- C₂H₄ on Si-CH₃-terminated α-cristobalite SiO₂(101) (4.9 Si-CH₃ per nm²), molecularly adsorbed at 0.61 per nm²: r2SCAN+rVV10 (remark: not checked against measurements) ΔE_ads (negative means binding) -0.20 eV
- O₂/fluorinated m-HfO₂(1̄11) (18.3 F nm⁻²), molecularly adsorbed at 0.76 per nm²: HSE06-D3//r2SCAN+rVV10 (remark: not checked against measurements; the surface is metastable, as it has a lower form) ΔE_ads (negative means binding) -0.11 eV
- HfI4 adsorbed on Si0.5Ge0.5(100)-(2×1), with one H on each dimer atom, coverage 0.82 per nm², intact: HSE06-D3//r2SCAN+rVV10 (remark: not checked against measurements; one random arrangement of the alloy) ΔE_ads (negative means binding) -0.96 eV
- Sc(acac)3 adsorbed on Al/Sc-terminated Al3Sc(111) precovered with 1.5 acac per nm², 2.03 nm² cell, acac: acetylacetonate: r2SCAN+rVV10//rev-vdW-DF2 (remark: the same calculation in rev-vdW-DF2 missed its lab check on clean surfaces) binding energy to the surface (negative if bound) -2.50 eV, ΔE_ads relative to the clean surface (positive = weaker adsorption) 0.60 eV
- atomic F adsorbed on Ir(111) precovered with 7.8 O per nm², 1.03 nm² cell: r2SCAN+rVV10//rev-vdW-DF2 (remark: the same calculation in rev-vdW-DF2 missed its lab check on clean surfaces) binding energy to the surface (negative if bound) -3.19 eV, ΔE_ads relative to the clean surface (positive = weaker adsorption) 0.33 eV
- Al(CH2CHCH2)Cl2 adsorbed on Al/Ni-terminated NiAl(110): optB88-vdW//rev-vdW-DF2 (remark: the same calculation in rev-vdW-DF2 missed its lab check) binding energy to the surface (negative if bound) -1.95 eV, E_f (vs. Al(s), CH₄(g), HCl(g), H₂(g)) -0.99 eV
- SiH₄ adsorbed on Ge(100)-(2×1) with one SH and one H per dimer, all SH on the same side of the row, molecularly adsorbed at 0.78 per nm²: rev-vdW-DF2//r2SCAN+rVV10 (remark: not checked against measurements) ΔE_ads (negative means binding) -0.17 eV
- CHCCHCCCHCHO on Ru(101̄1): RPBE//rev-vdW-DF2 (remark: the same calculation in rev-vdW-DF2 missed its lab check) binding energy to the surface (negative if bound) -5.29 eV, formation energy w.r.t. CH₄(g) + H₂O(g) + H₂(g) 8.96 eV
- MoO₂ on the Mo/Si-terminated (110) surface of tetragonal MoSi₂: RPBE//rev-vdW-DF2 (remark: the same calculation in rev-vdW-DF2 missed its lab check) binding energy to the surface (negative if bound) -4.22 eV, formation energy relative to Mo(s), H₂O(g) and H₂(g) -0.63 eV
- H2O adsorbed on amorphous Al2O3 with 7.2 OH per nm², coverage 0.90 per nm², intact: RPA+rSE@PBEsol//r2SCAN+rVV10 (remark: not checked against measurements; one small patch, and a learned potential made the glass; the surface is metastable, as it has a lower form) ΔE_ads (negative means binding) -0.92 eV
- SiMe3(NHSiMe3) adsorbed on 4H-SiC(0001), with one H on each top Si atom, molecularly adsorbed at 0.64 per nm²: HSE06-D3//r2SCAN+rVV10 (remark: not checked against measurements) ΔE_ads (negative means binding) -0.58 eV
- tBuNH2 adsorbed on bare Si(100), with buckled dimers (p(2×2)), molecularly adsorbed at 0.85 per nm²: rev-vdW-DF2//r2SCAN+rVV10 (remark: the same calculation in r2SCAN+rVV10 missed its lab check) ΔE_ads (negative means binding) -1.74 eV
- NH₃ on (CH₃)₃CN-precovered Mo(110) (1.7 (CH₃)₃CN/nm²), 1.75 nm² surface supercell: rev-vdW-DF2 (remark: this method missed its lab check on clean surfaces) binding energy to the surface (negative if bound) -1.03 eV
- CH3CH(CH3)CH(CH3)CH3 adsorbed on Ru/Si-terminated CsCl-type RuSi(110): RPBE//rev-vdW-DF2 (remark: the same calculation in rev-vdW-DF2 missed its lab check) binding energy to the surface (negative if bound) 0.39 eV, energy of formation from CH₄(g) and H₂(g) 4.46 eV
- SiClI₃/C49-TiSi₂(021) (Si-terminated, a < c < b): r2SCAN+rVV10//rev-vdW-DF2 (remark: the same calculation in rev-vdW-DF2 missed its lab check; some starts fell apart, so it may be short-lived) binding energy to the surface (negative if bound) -0.59 eV, ΔE_form (ref. HCl(g), SiH₄(g), HI(g), H₂(g)) -3.45 eV
- adsorbed SiH₂ on a bare monoclinic ZrO₂ (1̄11) surface, molecularly adsorbed at 0.75 per nm²: HSE06-D3//r2SCAN+rVV10 (remark: not checked against measurements; a bond of the surface opens) ΔE_ads (negative means binding) -2.26 eV
- SiMe3(OEt) adsorbed on bare θ-TaN(0001), ending in Ta, molecularly adsorbed at 1.12 per nm²: r2SCAN+rVV10 (remark: this method missed its lab check; the surface is metastable, as it has a lower form; at best metastable, as a reacted form is lower in r2SCAN+rVV10) ΔE_ads (negative means binding) -1.16 eV
- O₂ on CH₂CHCH₂-precovered Rh(111) (3.0 CH₂CHCH₂/nm²), 1.01 nm² surface supercell: rev-vdW-DF2 (remark: this method missed its lab check on clean surfaces) binding energy to the surface (negative if bound) -1.86 eV
- MoO₂Cl₂ on an unpassivated rutile TiO₂(110) surface, molecularly adsorbed at 0.87 per nm²: r2SCAN+rVV10 (remark: not checked against measurements; depends on the slab's thickness; at best metastable, as a reacted form is lower in r2SCAN+rVV10) ΔE_ads (negative means binding) -1.51 eV
- trisilylamine adsorbed on amorphous Si3N4 with 4.3 NH2 and 4.3 NH per nm², molecularly adsorbed at 0.86 per nm²: HSE06-D3//r2SCAN+rVV10 (remark: not checked against measurements; one small patch, and a learned potential made the glass; the surface is metastable, as it has a lower form) ΔE_ads (negative means binding) -0.91 eV
- HF on bare beta-Mo₂N(001), molecularly adsorbed at 0.69 per nm²: RPBE (remark: the same calculation in r2SCAN+rVV10 missed its lab check; the surface is metastable, as it has a lower form) ΔE_ads (negative means binding) -0.20 eV
- O adatom on clean MgO(100), coverage of 0.71 nm⁻²: HSE06-D3//r2SCAN+rVV10 (remark: not checked against measurements) ΔE_ads (negative means binding) -2.02 eV, adsorption energy relative to ½ O₂ 0.69 eV
- PtF5 adsorbed on Pt(111): r2SCAN+rVV10//rev-vdW-DF2 (remark: the same calculation in rev-vdW-DF2 missed its lab check) binding energy to the surface (negative if bound) -4.24 eV, formation energy relative to Pt(s), HF(g) and H₂(g) 3.75 eV
- SiCl(CH3)3 adsorbed on Cu(111): rev-vdW-DF2 (remark: this method missed its lab check) binding energy to the surface (negative if bound) -0.44 eV, ΔE_form (ref. CH₄(g), SiH₄(g), HCl(g), H₂(g)) -0.78 eV
- RhCl(PF₃)₂ adsorbed on the Al/Rh-terminated RhAl(110) surface: RPBE//rev-vdW-DF2 (remark: the same calculation in rev-vdW-DF2 missed its lab check; some starts fell apart, so it may be short-lived) binding energy to the surface (negative if bound) -1.56 eV, formation energy (reference states: Rh(s), HCl(g), HF(g), PH₃(g), H₂(g)) -3.67 eV
- methanol adsorbed on clean TiN(100), molecularly adsorbed at 0.86 per nm²: rev-vdW-DF2 (remark: the same calculation in r2SCAN+rVV10 missed its lab check; the program warned about an electronic state) ΔE_ads (negative means binding) -0.73 eV
- CHF₃(ads) on clean W(110), molecularly adsorbed at 0.88 per nm²: rev-vdW-DF2 (remark: the same calculation in r2SCAN+rVV10 missed its lab check) ΔE_ads (negative means binding) -0.17 eV
- (3-aminopropyl)triethoxysilane adsorbed on amorphous Si2N2O with 1.7 NH2, 3.4 OH and 3.4 NH per nm², molecularly adsorbed at 0.85 per nm²: rev-vdW-DF2//r2SCAN+rVV10 (remark: not checked against measurements; one small patch, and a learned potential made the glass; the surface is metastable, as it has a lower form) ΔE_ads (negative means binding) -1.36 eV
- SiBr3N(CH3)2 adsorbed on Si-terminated NbSi2(10-12): rev-vdW-DF2 (remark: this method missed its lab check) binding energy to the surface (negative if bound) -0.79 eV, formation energy with respect to gaseous CH₄, NH₃, SiH₄, HBr and H₂ -1.74 eV
- CO adsorbed at the Si-terminated (011) face of MnP-structured RhSi, with axes b < a < c: optB88-vdW//rev-vdW-DF2 (remark: the same calculation in rev-vdW-DF2 missed its lab check) binding energy to the surface (negative if bound) -1.23 eV, formation energy w.r.t. CH₄(g) + H₂O(g) + H₂(g) 1.40 eV
- HNMe2 adsorbed on a free monolayer of WSe2, molecularly adsorbed at 0.66 per nm²: r2SCAN+rVV10 in VASP (remark: not checked against measurements) ΔE_ads (negative means binding) -0.37 eV
- O adatom on clean Al(111), coverage of 0.91 nm⁻²: r2SCAN+rVV10 (remark: this method missed its lab check) ΔE_ads (negative means binding) -7.48 eV, adsorption energy relative to ½ O₂ -4.65 eV